Relaxed structures from a DFT study of the C vacancy at the C core of the 30° Shockley partial in SiC (F-43m)

They can include metastable forms and reference structures, such as a clean host or a free molecule. Learned potentials proposed many of the starting structures, and made any amorphous part.

The defect in the dipole's cell (C287Si288, charge +1, net moment 1 μB), relaxed in r2SCAN:
575
Lattice="16.4965 -15.1155 0.7512 15.6266 15.1155 -0.6638 0 0 12.3218" pbc="T T T"
C 9.61 7.228 -0.275
Si 20.341 5.349 -0.166
C 20.322 7.232 -0.17
Si 11.406 7.854 -0.19
Si 22.091 7.868 -0.226
C 11.426 9.748 -0.168
Si 13.266 2.822 -0.095
Si 18.616 2.831 -0.081
C 13.218 4.707 -0.145
C 18.571 4.715 -0.124
Si 15.002 5.336 -0.123
C 14.987 7.223 -0.132
Si 16.768 7.85 -0.126
C 16.777 9.738 -0.101
Si 13.222 10.371 -0.106
Si 18.554 10.362 -0.116
C 18.589 12.251 -0.062
Si 11.6 0.304 0.017
C 13.273 12.262 -0.035
Si 15.072 12.897 -0.014
C 9.828 -0.355 0.071
Si 9.959 -2.238 0.22
Si 20.632 -2.188 0.176
C 22.521 -5.335 0.316
C 24.323 -2.76 0.333
Si 8.224 -4.757 0.362
Si 24.316 -4.681 0.386
C 8.21 -2.872 0.36
C 6.457 -5.371 0.458
Si 4.734 -2.246 0.571
Si 26.151 -2.173 0.654
C 4.877 -0.353 0.686
Si 3.116 0.312 0.749
C 31.693 -0.322 0.848
Si 29.935 0.318 0.899
C 3.264 2.198 0.916
C 26.306 -0.284 0.956
Si 5.077 2.802 0.989
Si 26.524 2.896 1.137
C 5.111 4.699 1.053
C 26.544 4.769 1.169
Si 6.909 5.319 1.187
Si 8.71 7.874 1.239
C 8.769 2.155 1.32
C 24.753 2.35 1.257
C 10.523 4.702 1.327
Si 22.993 5.391 1.287
C 22.981 7.262 1.295
Si 10.559 2.815 1.386
Si 21.271 2.846 1.4
C 15.9 4.708 1.425
C 21.235 4.731 1.365
Si 12.314 5.335 1.38
Si 17.675 5.337 1.416
C 12.305 7.225 1.364
C 17.656 7.221 1.409
Si 19.429 7.846 1.383
Si 14.093 7.852 1.406
C 14.108 9.742 1.433
C 19.427 9.727 1.407
C 23.088 -0.309 1.489
Si 19.598 0.32 1.547
C 14.171 2.193 1.466
C 19.514 2.205 1.463
Si 15.947 2.823 1.47
Si 15.894 10.369 1.451
C 15.94 12.26 1.513
Si 17.726 12.893 1.505
C 12.484 -0.326 1.587
C 17.84 -0.318 1.577
Si 8.944 0.294 1.6
Si 14.259 0.309 1.563
Si 24.729 0.529 1.592
C 14.408 -12.902 1.694
Si 16.19 -12.272 1.674
C 16.234 -10.382 1.732
Si 18.02 -9.756 1.744
C 14.444 -5.346 1.747
Si 16.22 -4.72 1.734
C 16.169 -2.834 1.681
Si 12.597 -2.211 1.691
Si 17.941 -2.204 1.679
Si 12.691 -9.736 1.779
C 12.69 -7.854 1.795
C 18.033 -7.866 1.764
Si 14.465 -7.231 1.763
Si 19.821 -7.24 1.799
C 19.812 -5.349 1.778
Si 10.882 -4.729 1.806
Si 21.599 -4.712 1.827
C 10.837 -2.845 1.762
C 21.557 -2.823 1.761
Si 23.335 -2.158 1.784
C 23.418 -7.889 1.916
Si 9.129 -7.234 1.888
C 9.11 -5.351 1.894
Si 7.331 -2.305 1.949
C 7.344 -0.484 1.931
C 25.222 -5.331 1.963
Si 5.567 -4.772 2.027
Si 27.028 -4.725 2.112
C 5.577 -2.905 2.072
C 27.069 -2.833 2.189
Si 28.886 -2.215 2.264
C 2.221 -0.325 2.274
Si 0.457 0.315 2.323
Si 5.759 0.307 2.301
C 29.035 -0.321 2.417
Si 27.3 0.325 2.505
C 5.97 2.178 2.543
C 27.381 2.227 2.646
Si 25.659 5.39 2.729
Si 7.806 2.756 2.793
Si 23.89 2.949 2.825
C 7.811 4.669 2.767
C 23.875 4.803 2.815
Si 9.606 5.325 2.841
C 9.609 7.23 2.807
C 22.163 2.225 2.94
C 13.218 4.707 2.937
Si 20.341 5.346 2.914
C 14.986 7.222 2.949
C 20.321 7.227 2.911
Si 11.405 7.856 2.891
Si 22.092 7.86 2.857
C 11.422 9.752 2.913
Si 22.223 0.332 3.039
C 11.479 2.184 2.961
C 16.852 2.196 3.02
Si 13.264 2.821 2.988
Si 18.617 2.829 2.998
C 18.572 4.713 2.955
Si 15.002 5.335 2.958
Si 16.767 7.849 2.954
C 16.774 9.738 2.981
Si 13.217 10.372 2.976
Si 18.552 10.362 2.966
C 13.263 12.265 3.049
C 18.588 12.253 3.022
C 15.177 -0.321 3.111
C 20.484 -0.31 3.115
Si 11.589 0.303 3.124
Si 16.938 0.311 3.1
Si 15.059 12.898 3.068
C 17.069 -12.906 3.202
Si 18.863 -12.277 3.217
C 13.503 -2.838 3.231
C 18.853 -2.833 3.244
Si 15.267 -2.206 3.206
C 9.814 -0.35 3.209
Si 13.531 -12.265 3.253
C 13.568 -10.375 3.303
C 18.911 -10.387 3.282
Si 20.705 -9.767 3.338
Si 15.347 -9.749 3.281
C 15.355 -7.861 3.3
Si 11.8 -7.234 3.345
Si 17.136 -7.235 3.3
C 11.78 -5.354 3.332
C 17.12 -5.347 3.284
Si 13.55 -4.723 3.286
Si 18.902 -4.72 3.301
Si 9.947 -2.229 3.312
Si 20.629 -2.194 3.261
C 10.027 -7.856 3.403
C 20.725 -7.87 3.352
Si 22.518 -7.238 3.429
C 22.523 -5.33 3.395
C 24.332 -2.749 3.409
C 6.455 -5.383 3.543
Si 8.222 -4.759 3.468
Si 24.319 -4.676 3.465
C 8.2 -2.871 3.489
Si 4.741 -2.243 3.652
Si 26.181 -2.184 3.731
C 4.861 -0.346 3.792
Si 3.107 0.31 3.845
C 31.666 -0.321 3.93
C 26.422 -0.316 4.048
Si 29.912 0.319 3.987
Si 24.775 0.528 3.957
C 3.25 2.205 4.002
Si 5.057 2.829 4.072
C 5.101 4.718 4.14
Si 26.538 2.904 4.222
C 26.549 4.774 4.249
C 24.782 2.343 4.342
Si 6.904 5.326 4.267
Si 8.709 7.877 4.32
C 8.747 2.125 4.409
C 10.516 4.693 4.408
C 21.232 4.728 4.446
Si 22.991 5.387 4.375
C 12.302 7.222 4.444
C 22.982 7.253 4.378
C 14.181 2.195 4.544
C 19.51 2.204 4.543
Si 10.55 2.798 4.466
Si 15.953 2.825 4.549
Si 21.267 2.845 4.484
C 15.903 4.71 4.505
Si 12.31 5.331 4.46
Si 17.677 5.337 4.496
C 17.656 7.221 4.489
Si 14.091 7.849 4.486
Si 19.43 7.845 4.463
C 14.105 9.739 4.513
C 19.426 9.725 4.488
Si 15.889 10.367 4.53
C 23.197 -0.272 4.595
Si 14.286 0.31 4.635
Si 19.586 0.319 4.636
C 15.93 12.258 4.591
Si 17.71 12.894 4.581
C 12.537 -0.329 4.654
C 17.832 -0.319 4.66
C 14.398 -12.901 4.775
Si 16.182 -12.27 4.755
C 16.231 -10.38 4.812
Si 18.017 -9.751 4.824
C 18.033 -7.862 4.844
Si 14.465 -7.231 4.845
C 14.444 -5.346 4.829
Si 16.219 -4.72 4.815
C 10.862 -2.863 4.829
C 16.168 -2.834 4.762
C 21.573 -2.809 4.841
Si 12.613 -2.214 4.764
Si 17.938 -2.204 4.76
Si 8.921 0.257 4.798
Si 12.693 -9.733 4.86
C 12.691 -7.853 4.877
Si 19.822 -7.236 4.88
C 19.815 -5.343 4.859
Si 10.891 -4.744 4.88
Si 21.605 -4.704 4.907
Si 23.364 -2.14 4.871
C 23.416 -7.883 4.997
Si 9.137 -7.259 4.962
C 9.131 -5.398 4.962
C 25.22 -5.329 5.044
Si 5.57 -4.774 5.106
Si 7.335 -2.307 5.106
Si 27.025 -4.725 5.198
C 5.574 -2.904 5.16
C 27.063 -2.833 5.283
C 2.178 -0.324 5.348
Si 28.879 -2.208 5.354
Si 0.437 0.318 5.398
Si 5.702 0.291 5.394
C 29.011 -0.313 5.521
Si 27.253 0.338 5.605
C 5.951 2.178 5.614
C 7.332 -0.493 5.664
C 27.379 2.233 5.733
C 7.806 4.673 5.845
Si 25.656 5.385 5.814
Si 7.793 2.762 5.864
Si 23.896 2.905 5.895
C 23.88 4.778 5.892
Si 9.604 5.325 5.918
C 9.608 7.23 5.886
Si 22.091 7.855 5.934
C 11.499 2.185 6.036
C 22.16 2.226 6.016
C 13.223 4.71 6.016
C 18.572 4.713 6.037
Si 15.004 5.337 6.038
Si 20.34 5.344 5.995
C 14.986 7.223 6.029
C 20.321 7.224 5.99
Si 16.766 7.849 6.034
Si 11.405 7.855 5.971
C 11.424 9.748 5.993
Si 18.546 10.359 6.041
Si 22.257 0.343 6.103
C 16.853 2.197 6.102
Si 13.274 2.826 6.063
Si 18.617 2.83 6.079
C 16.771 9.736 6.06
Si 13.219 10.371 6.056
C 18.567 12.246 6.097
C 13.268 12.262 6.128
Si 15.063 12.898 6.15
C 9.975 -0.366 6.245
C 15.177 -0.32 6.201
C 20.5 -0.304 6.18
Si 11.669 0.301 6.182
Si 16.938 0.311 6.186
C 17.058 -12.902 6.282
Si 13.529 -12.265 6.338
Si 18.851 -12.27 6.297
C 13.504 -2.837 6.317
C 18.855 -2.831 6.323
Si 15.268 -2.205 6.29
Si 20.632 -2.188 6.337
C 13.568 -10.374 6.386
C 18.905 -10.381 6.364
Si 20.7 -9.76 6.421
Si 15.347 -9.749 6.363
C 15.355 -7.86 6.381
C 20.722 -7.866 6.436
Si 11.799 -7.235 6.429
Si 17.137 -7.234 6.382
C 11.78 -5.355 6.418
C 17.121 -5.346 6.365
Si 13.55 -4.723 6.369
Si 18.903 -4.719 6.382
Si 9.991 -2.256 6.375
C 10.025 -7.857 6.494
Si 22.516 -7.238 6.51
C 22.521 -5.331 6.477
Si 8.254 -4.822 6.526
Si 24.316 -4.679 6.548
C 8.277 -3 6.519
C 24.323 -2.759 6.494
C 6.464 -5.394 6.616
Si 4.701 -2.237 6.715
Si 26.151 -2.172 6.815
C 4.73 -0.34 6.844
Si 3.042 0.32 6.919
C 31.679 -0.321 7.018
C 26.308 -0.284 7.118
Si 29.927 0.319 7.065
C 3.235 2.211 7.081
Si 5.052 2.824 7.139
C 5.098 4.713 7.223
Si 26.525 2.896 7.301
C 26.545 4.768 7.334
Si 6.903 5.323 7.346
C 7.37 -0.503 7.41
C 24.753 2.349 7.419
Si 22.994 5.387 7.449
Si 8.709 7.875 7.4
C 8.786 2.146 7.464
Si 10.568 2.814 7.533
C 10.526 4.702 7.484
C 21.235 4.729 7.527
Si 12.315 5.336 7.538
C 12.305 7.226 7.525
C 22.983 7.257 7.458
Si 19.432 7.848 7.54
C 14.181 2.196 7.627
C 19.514 2.205 7.625
Si 15.953 2.826 7.63
Si 21.271 2.845 7.562
C 15.903 4.711 7.586
Si 17.678 5.339 7.577
C 17.658 7.223 7.569
Si 14.093 7.852 7.566
C 14.107 9.742 7.595
C 19.431 9.73 7.562
Si 15.892 10.369 7.611
C 17.841 -0.318 7.741
C 23.088 -0.308 7.651
Si 9.005 0.273 7.684
Si 14.286 0.311 7.731
Si 19.599 0.32 7.71
C 15.934 12.26 7.675
Si 17.717 12.894 7.663
Si 16.183 -12.27 7.839
C 16.171 -2.833 7.845
Si 17.942 -2.203 7.842
C 12.533 -0.327 7.757
Si 24.729 0.529 7.754
C 14.402 -12.901 7.858
C 16.231 -10.38 7.896
Si 18.017 -9.753 7.908
Si 12.691 -9.736 7.943
C 18.032 -7.863 7.927
Si 14.465 -7.231 7.926
C 14.445 -5.346 7.911
C 19.811 -5.347 7.942
Si 16.22 -4.719 7.897
C 10.864 -2.859 7.923
C 21.556 -2.822 7.923
Si 12.617 -2.212 7.853
Si 23.334 -2.158 7.945
C 12.69 -7.855 7.96
Si 19.82 -7.238 7.964
Si 10.893 -4.741 7.969
Si 21.598 -4.711 7.989
Si 7.358 -2.304 7.982
C 23.416 -7.885 8.078
Si 9.136 -7.251 8.058
C 9.127 -5.381 8.068
C 25.221 -5.33 8.125
Si 5.575 -4.767 8.168
C 5.592 -2.895 8.198
Si 27.027 -4.725 8.273
Si 5.806 0.272 8.275
C 27.068 -2.833 8.351
Si 28.885 -2.215 8.428
C 2.196 -0.327 8.454
Si 0.444 0.316 8.498
C 29.034 -0.321 8.585
Si 27.299 0.325 8.67
C 5.993 2.148 8.664
C 27.38 2.227 8.81
Si 7.809 2.751 8.917
C 7.814 4.663 8.921
Si 25.66 5.39 8.897
Si 23.891 2.95 8.988
C 23.876 4.804 8.979
Si 9.607 5.322 8.995
C 9.609 7.227 8.967
Si 22.094 7.868 9.013
C 11.484 2.183 9.116
C 22.163 2.226 9.102
Si 13.27 2.823 9.144
C 13.219 4.707 9.096
C 18.573 4.717 9.116
Si 15.004 5.337 9.118
Si 20.343 5.35 9.075
C 14.988 7.224 9.109
C 20.324 7.233 9.07
Si 11.405 7.856 9.051
Si 16.77 7.852 9.114
C 16.78 9.741 9.14
C 11.423 9.751 9.075
Si 13.218 10.372 9.138
Si 18.559 10.365 9.118
Si 22.223 0.333 9.202
C 16.853 2.198 9.183
Si 18.618 2.831 9.16
C 13.265 12.264 9.212
C 18.603 12.258 9.171
Si 15.063 12.897 9.232
C 9.826 -0.352 9.302
C 15.181 -0.32 9.285
C 20.485 -0.309 9.278
Si 11.61 0.307 9.261
Si 16.941 0.312 9.268
C 17.064 -12.904 9.368
Si 13.531 -12.265 9.418
Si 18.858 -12.274 9.38
C 18.908 -10.386 9.45
Si 15.347 -9.749 9.445
C 17.12 -5.347 9.447
C 13.506 -2.837 9.401
C 18.853 -2.832 9.407
Si 9.964 -2.23 9.444
Si 15.27 -2.205 9.373
Si 20.629 -2.194 9.423
C 13.568 -10.375 9.467
Si 20.704 -9.769 9.506
C 15.355 -7.86 9.463
C 20.724 -7.871 9.52
Si 11.802 -7.233 9.512
Si 17.136 -7.234 9.464
C 11.782 -5.352 9.502
Si 13.552 -4.722 9.452
Si 18.902 -4.719 9.464
C 10.028 -7.855 9.578
Si 22.517 -7.239 9.591
C 22.523 -5.331 9.558
Si 8.22 -4.742 9.606
Si 24.319 -4.677 9.627
C 8.195 -2.818 9.581
C 24.332 -2.749 9.571
C 6.458 -5.367 9.695
Si 4.758 -2.245 9.771
Si 26.18 -2.184 9.893
C 4.968 -0.359 9.881
Si 3.157 0.304 9.98
C 31.669 -0.323 10.105
Si 24.775 0.528 10.119
C 26.421 -0.316 10.211
Si 29.914 0.318 10.156
C 3.274 2.193 10.154
Si 5.088 2.789 10.209
C 5.114 4.689 10.302
Si 26.538 2.904 10.385
C 26.55 4.775 10.414
Si 6.911 5.316 10.425
C 24.782 2.344 10.505
Si 22.992 5.395 10.536
C 22.98 7.267 10.54
Si 8.71 7.873 10.48
C 8.733 2.109 10.557
Si 10.562 2.793 10.622
Si 21.267 2.848 10.645
C 10.512 4.686 10.566
C 21.233 4.733 10.607
Si 12.312 5.328 10.619
C 12.302 7.22 10.604
C 17.66 7.227 10.65
Si 14.093 7.849 10.646
Si 19.436 7.853 10.622
C 19.437 9.742 10.646
C 14.175 2.194 10.707
C 19.51 2.206 10.705
Si 15.951 2.825 10.71
C 15.903 4.711 10.666
Si 17.679 5.34 10.657
C 14.11 9.74 10.673
Si 15.897 10.368 10.69
Si 17.735 12.892 10.738
C 12.502 -0.325 10.822
C 17.833 -0.318 10.825
C 23.197 -0.272 10.757
Si 8.964 0.255 10.825
Si 14.271 0.31 10.803
Si 19.587 0.32 10.799
C 15.947 12.26 10.75
C 14.4 -12.902 10.939
Si 16.185 -12.271 10.919
C 16.169 -2.834 10.927
Si 12.603 -2.211 10.928
Si 17.939 -2.203 10.924
C 16.232 -10.381 10.976
Si 18.017 -9.753 10.989
Si 12.694 -9.733 11.024
C 12.692 -7.852 11.041
C 18.033 -7.863 11.008
Si 14.466 -7.23 11.008
Si 19.822 -7.237 11.043
C 14.445 -5.345 10.993
C 19.816 -5.344 11.021
Si 10.886 -4.73 11.043
Si 16.22 -4.719 10.979
C 10.841 -2.845 10.993
C 21.574 -2.81 11.003
Si 23.364 -2.14 11.033
Si 9.13 -7.235 11.126
C 9.114 -5.352 11.126
Si 21.605 -4.705 11.069
C 23.418 -7.891 11.157
C 25.22 -5.331 11.205
Si 7.345 -2.25 11.173
Si 5.584 -4.759 11.26
C 5.592 -2.862 11.304
Si 27.025 -4.726 11.359
C 27.063 -2.834 11.444
Si 28.88 -2.209 11.515
C 2.241 -0.328 11.503
Si 5.813 0.236 11.501
Si 0.47 0.314 11.558
C 29.011 -0.315 11.684
Si 27.253 0.338 11.768
C 6.013 2.122 11.768
C 27.38 2.232 11.895
Si 7.819 2.761 12.035
C 7.815 4.666 12.004
Si 25.655 5.392 11.973
Si 23.896 2.908 12.056
C 23.88 4.783 12.052
Si 9.608 5.324 12.081
C 11.479 2.183 12.2
C 22.16 2.227 12.177
C 20.501 -0.304 12.341
Si 16.931 0.311 12.347
Si 22.257 0.344 12.264
C 16.849 2.197 12.264
C 17.076 -12.907 12.441
C 15.164 -0.32 12.363
Si 13.53 -12.265 12.5
Si 18.871 -12.28 12.453
C 13.569 -10.375 12.547
C 18.913 -10.39 12.523
Si 15.348 -9.749 12.525
C 15.356 -7.861 12.543
Si 17.137 -7.235 12.543
C 17.122 -5.347 12.526
Si 13.546 -4.72 12.531
Si 18.904 -4.719 12.543
C 13.494 -2.834 12.479
C 18.856 -2.831 12.485
Si 15.262 -2.205 12.451
Si 20.709 -9.774 12.579
C 20.725 -7.875 12.595
Si 11.797 -7.229 12.59
C 11.773 -5.346 12.579
C 10.021 -7.844 12.651
Si 22.518 -7.243 12.67
